Ta at the Ti position (Ta_{Ti}) in TiNiAl5 [#160] (1 in every 4 substituted) was studied in DFT (LDA) (remark: doubtful: it includes the strain energy of another functional's geometry), where its substitution energy E_sub equals 0.24 eV.
H at the O position (H_{O}) (site 3 of 4) in BaTeO4 (barium tellurate) [#14] (1 in every 32 substituted) was studied in DFT (PBEsol), where its net spin magnetic moment per cell equals 1 Bohr magnetons and its maximum atom-resolved spin moment equals 0.171 Bohr magnetons.
Si substituting for Ge in BaIrGe [P4/nmm] (1 in 16) was studied in r2SCAN+SOC (remark: doubtful: it includes the strain energy of another functional's geometry), where its substitution energy E_sub equals -0.49 eV.
the BaBiS2F (100) surface [#129] (8.4 Å thin film) was studied in vdW-DF3-opt1, where its EA equals 4.20 eV.
SrCrNiP2 [#119] was studied in MACE-MPA-0 (machine-learned potential), where its single-crystal elastic constant C44 equals 20.90 GPa, its ν_VRH equals 0.285, its longitudinal wave speed cL in a polycrystal equals 4.387 km/s, its shear sound speed (polycrystalline) equals 2.406 km/s and its Debye temperature derived from elastic moduli equals 306.2 K.
The (110) surface of CaMgGa2 [Fm-3m] (4.9 Å film) was studied in DFT (PBEsol), where its specific surface energy equals 0.68 J m⁻².
Within hybrid DFT (HSE06), Ga at the Mg position (Ga_{Mg}) in trirutile MgBi2O6 (1 in every 4 substituted) (remark: doubtful: it includes the strain energy of another functional's geometry) is found to have a substitution energy E_sub of 1.21 eV.
Ga6NP3As2 [#6] was studied in DFT (r2SCAN), where its lattice parameter a equals 6.584 Å, its lattice parameter b equals 3.804 Å and its lattice parameter c equals 9.281 Å.